With transition-state theory on optB88-vdW//r²SCAN+rVV10, we obtain for RuO4 adsorbed on a full inhibitor layer of butylphosphonic acid (bound by BuPO3H2 + OH* → PC4H10O3* + H2O; 3.4 per nm²), less one molecule per cell, on a-SiO2 with a surface OH coverage of 4.1 per nm² (cell footprint 1.45 nm²) (remark: not checked against measurements; one patch of a glass that a learned potential made; the slab has a lower form; with estimated vibrations) a k_B T² d ln k_des/dT for molecular desorption at 250 °C of 0.67 eV, a log10 of the rate constant for non-dissociative desorption in s⁻¹ at 150 °C of 7.4, a log10 of the rate constant for non-dissociative desorption in s⁻¹ at 250 °C of 8.9 and a log10 of the rate constant for non-dissociative desorption in s⁻¹ at 350 °C of 10.0.

Calculations on (ethylcyclopentadienyl)(pyrrolyl)ruthenium adsorbed on a full inhibitor layer of acetic acid (bound by AcOH + NH2* → C2H3O2* + NH3; 4.3 per nm²) on a-Si3N4 with 4.3 NH2/nm² and 4.3 NH/nm² (cell footprint 1.16 nm²) with transition-state theory on optB88-vdW//r²SCAN+rVV10 (remark: not checked against measurements; one patch of a glass that a learned potential made; the slab has a lower form; with estimated vibrations) yield a k_B T² d ln k_des/dT for molecular desorption at 250 °C of 0.94 eV, a log10 of the rate constant for non-dissociative desorption in s⁻¹ at 150 °C of 6.8, a log10 of the rate constant for non-dissociative desorption in s⁻¹ at 250 °C of 8.9 and a log10 of the rate constant for non-dissociative desorption in s⁻¹ at 350 °C of 10.4.